Calculated properties

Calculations on Zr_i at the core of the undissociated 60° dislocation in Si (space group Fd-3m) (Burgers vector 1/2⟨110⟩, line along ⟨110⟩, glide plane (111), core structure: glide set, with a 5/7 ring and its core atoms paired along the line, one defect per 15.4 Å of line) with DFT-r2SCAN yield a distance from Zr to its nearest atom (in the bulk, charge +1) of 2.52 Å, a Löwdin charge of Zr (in the bulk, charge +1) of 0.15 e and a Hirshfeld moment of Zr (in the bulk, charge +1) of 0.88 μB.